- monoclinic Sc2Li2STe3 (C2): optB88-vdW electron effective mass 1.19 electron masses
- monoclinic ZnNaRbO2 (C2/c): DD-r2SCANH calculated band gap 4.99 eV
- Sc4RuIr3 (I4/mmm): r²SCAN phonon-limited resistivity at 300 K 3.2 μΩ cm
- cubic GaCuPdIr (F-43m), ε_biax = +1% in the (001) plane: HSEsol+SOC density of states within about 0.2 eV of the Fermi level 0.245 states/eV per atom, mean Fermi velocity 7.359 10⁵ m/s, energy relative to the unstrained cell 1.774 meV/atom, mean in-plane stress, positive in tension 2.247 GPa
- RuPtO4 (Cmmm), -2.4% biaxial strain in the (001) plane: r²SCAN volume 10.3 Å³ per atom
- NbO2F (Cc): HSE06+D3(BJ) volume 14.2 Å³ per atom
- orthorhombic LaBrI2 (Cmcm), +3% (010) biaxial strain, out-of-plane dimension fixed: optB88-vdW calculated smallest direct gap 2.590 eV
- orthorhombic Ta2ZrC2 (Immm): r²SCAN lowest optical phonon at the zone centre (negative if imaginary) 152.1 cm⁻¹
- cubic Zn2Si (Fm-3m): PET-OMAD-S (machine-learned potential) lowest optical phonon at the zone centre (negative if imaginary) 132.8 cm⁻¹
- tetragonal ordered Hf0.5Zr0.5Au4 (P4/m): N12 (remark: without LO-TO splitting) highest zone-center phonon 177 cm⁻¹
- tetragonal BiNa3S4 (I-42m), same cell size and shape as Ag3BiS4: PET-MAD-S 1.6 (machine-learned potential) (remark: without LO-TO splitting) highest zone-center phonon 358 cm⁻¹
- monoclinic ordered InTe0.5Se0.5 (Cm), under uniaxial strain of +2% in the [010] direction: HSE06+D3 lattice constant a 11.66 Å, lattice constant b 4.305 Å, lattice constant c 5.250 Å, density 5.787 g/cm³, mean distance to the nearest neighbour 2.728 Å, shortest distance from In to its first shell of neighbours 2.678 Å